First-principles data

the gas-phase dissociative electron attachment e⁻ + CoBr(CO) → Co(CO)⁻ + Br
functional: CCSD(T)//ωB97X-D3(BJ)
remark: not checked against measurements
0 K thermochemical threshold energy: 3.11 eV

the gas-phase ion-pair formation e⁻ + GeH2(CO) → GeH(CO)⁺ + H⁻ + e⁻
functional: B2GP-PLYP-D3(BJ)//ωB97X-D3(BJ)
remark: not checked against measurements
0 K thermochemical threshold energy: 9.82 eV

the gas-phase dissociative electron attachment e⁻ + GeCl2(OH2) → GeCl(OH2)⁻ (as loosely held pieces) + Cl
functional: PBE0-D3(BJ)//ωB97X-D3(BJ)
remark: not checked against measurements
0 K thermochemical threshold energy: 2.85 eV

electron-impact cracking of HfOI₂ gas to HfOI⁺ + I + 2e⁻
functional: B2GP-PLYP-D3(BJ)//ωB97X-D3(BJ)
remark: not checked against measurements
0 K thermochemical threshold energy: 11.09 eV

the gas-phase ion-pair formation e⁻ + GeH3(SH) → GeH2(SH)⁺ + H⁻ + e⁻
functional: r2SCAN-D4//ωB97X-D3(BJ)
remark: not checked against measurements
0 K thermochemical threshold energy: 10.08 eV

gas-phase ion-pair formation e⁻ + Ga(OiPr) → Ga⁺ + OiPr⁻ + e⁻
functional: r2SCAN-D4//ωB97X-D3(BJ)
remark: not checked against measurements
0 K thermochemical threshold energy: 8.52 eV

dipolar dissociation (DD) channel e⁻ + InCl₂Br → Cl⁻ + [InClBr]⁺ + e⁻ (gas phase)
functional: ωB97M-V//ωB97X-D3(BJ)
remark: not checked against measurements
0 K thermochemical threshold energy: 8.03 eV

gas-phase ion-pair formation e⁻ + InMe2(OMe) → InMe2⁺ + OCH3⁻ + e⁻
functional: ωB97M-V//ωB97X-D3(BJ)
remark: not checked against measurements
0 K thermochemical threshold energy: 7.70 eV

gas-phase DEA reaction CHF₃ + e⁻ → CF₃⁻ + H
functional: CCSD(T)//ωB97X-D3(BJ)
remark: not checked against measurements
0 K thermochemical threshold energy: 2.77 eV

gas-phase dissociative electron attachment e⁻ + GeMe3(OiPr) → GeMe3 + OiPr⁻
functional: B2GP-PLYP-D3(BJ)//ωB97X-D3(BJ)
remark: not checked against measurements
0 K thermochemical threshold energy: 2.37 eV

gas-phase dissociative electron attachment e⁻ + MoCpBr → MoBr⁻ + Cp
functional: PBE0-D3(BJ)//ωB97X-D3(BJ)
remark: not checked against measurements
0 K thermochemical threshold energy: 2.42 eV

gas-phase dissociative ionization e⁻ + MoCp2(OMe) → MoCp(OMe)⁺ + Cp + 2 e⁻
functional: B2GP-PLYP-D3(BJ)//ωB97X-D3(BJ)
remark: not checked against measurements
0 K thermochemical threshold energy: 9.33 eV

the gas-phase dissociative electron attachment e⁻ + Cu(CO)3 → Cu(CO)2⁻ + CO
functional: B2GP-PLYP-D3(BJ)//ωB97X-D3(BJ)
remark: not checked against measurements
0 K thermochemical threshold energy: 0.14 eV

dipolar dissociation (DD) channel e⁻ + MnBr(CO) → Br⁻ + [Mn(CO)]⁺ + e⁻ (gas phase)
functional: B2GP-PLYP-D3(BJ)//ωB97X-D3(BJ)
remark: not checked against measurements; spin-contaminated
0 K thermochemical threshold energy: 6.74 eV

the gas-phase ion-pair formation e⁻ + Ru(Me-amd)(CO)2 → Ru(CO)2⁺ + Me-amd⁻ + e⁻, Me-amd: N,N'-dimethylacetamidinato
functional: r2SCAN-D4//ωB97X-D3(BJ)
remark: not checked against measurements
0 K thermochemical threshold energy: 9.94 eV

gas-phase reaction e + Mo(C₄H₆)(CO)₄ → CO⁺ + Mo(C₄H₆)(CO)₃ + 2e, ligand: butadiene
functional: B2GP-PLYP-D3(BJ)//ωB97X-D3(BJ)
remark: not checked against measurements
0 K thermochemical threshold energy: 15.45 eV

gas-phase ion-pair formation e⁻ + ZnMe(CH2Ph) → Zn(CH2Ph)⁺ + CH3⁻ + e⁻
functional: B2GP-PLYP-D3(BJ)//ωB97X-D3(BJ)
remark: not checked against measurements
0 K thermochemical threshold energy: 9.66 eV

the gas-phase ion-pair formation e⁻ + iPrNH2 → CH3CHNH2⁺ + CH3⁻ + e⁻, parent molecule: isopropylamine
functional: B2GP-PLYP-D3(BJ)//ωB97X-D3(BJ)
remark: not checked against measurements
0 K thermochemical threshold energy: 9.08 eV

gas-phase reaction e + IrCl₂(NH₂) → IrCl(NH₂) + Cl⁺ + 2e
functional: CCSD(T)//ωB97X-D3(BJ)
remark: not checked against measurements; includes a large, rough spin-orbit shift; a ground state's spin is unsure; spin-contaminated
0 K thermochemical threshold energy: 16.03 eV

the gas-phase dissociative electron attachment e⁻ + TaCl3(OiPr) → TaCl2(OiPr)⁻ + Cl
functional: B2GP-PLYP-D3(BJ)//ωB97X-D3(BJ)
remark: not checked against measurements
0 K thermochemical threshold energy: 3.58 eV

dipolar dissociation (DD) channel e⁻ + SiHF₂ → H⁻ + [SiF₂]⁺ + e⁻ (gas phase)
functional: r2SCAN-D4//ωB97X-D3(BJ)
remark: not checked against measurements
0 K thermochemical threshold energy: 11.76 eV

dipolar dissociation (DD) channel e⁻ + BH₂(NH₃) → H⁻ + [BH(NH₃)]⁺ + e⁻ (gas phase)
functional: CCSD(T)//ωB97X-D3(BJ)
remark: not checked against measurements
0 K thermochemical threshold energy: 9.62 eV

the gas-phase dissociative ionization e⁻ + GaS → Ga + S⁺ + 2 e⁻
functional: r2SCAN-D4//ωB97X-D3(BJ)
remark: not checked against measurements
0 K thermochemical threshold energy: 14.14 eV

gas-phase dissociative electron attachment e⁻ + AlMe2(OiPr) → AlMe2⁻ + OiPr
functional: CCSD(T)//ωB97X-D3(BJ)
remark: not checked against measurements
0 K thermochemical threshold energy: 4.20 eV

the gas-phase ion-pair formation e⁻ + TeOCl → TeO⁺ + Cl⁻ + e⁻
functional: PBE0-D3(BJ)//ωB97X-D3(BJ)
remark: not checked against measurements
0 K thermochemical threshold energy: 8.52 eV

electron-impact cracking of InHFCl gas to InFCl⁺ + H + 2e⁻
functional: B2GP-PLYP-D3(BJ)//ωB97X-D3(BJ)
remark: not checked against measurements
0 K thermochemical threshold energy: 11.32 eV

Nb⁺ + S⁻ ion-pair channel in gas-phase electron–NbS collisions
functional: CCSD(T)//ωB97X-D3(BJ)
remark: not checked against measurements; some of this molecule's thresholds have a large triples correction; an atom's spin-orbit lowering may be too small
0 K thermochemical threshold energy: 10.22 eV

the gas-phase dissociative electron attachment e⁻ + BFCl → BF + Cl⁻
functional: r2SCAN-D4//ωB97X-D3(BJ)
remark: not checked against measurements
0 K thermochemical threshold energy: -0.27 eV

gas-phase dissociative electron attachment e⁻ + InBr3(NHMe2) → InBr2(NHMe2)⁻ + Br
functional: r2SCAN-D4//ωB97X-D3(BJ)
remark: not checked against measurements
0 K thermochemical threshold energy: 0.85 eV

gas-phase dissociative ionization e⁻ + toluene → C7H7⁺ (SMILES Cc1[c]cccc1) + H + 2 e⁻
functional: ωB97M-V//ωB97X-D3(BJ)
0 K thermochemical threshold energy: 12.65 eV

dissociative electron attachment to gas-phase MnI(CO) yielding I⁻ and Mn(CO)
functional: PBE0-D3(BJ)//ωB97X-D3(BJ)
remark: not checked against measurements; a ligand is only loosely held, with no true bond
0 K thermochemical threshold energy: 0.30 eV

gas-phase dissociative ionization e⁻ + SiHMe(OEt)2 → SiH(OEt)2 + CH3⁺ + 2 e⁻
functional: CCSD(T)//ωB97X-D3(BJ)
remark: not checked against measurements
0 K thermochemical threshold energy: 13.87 eV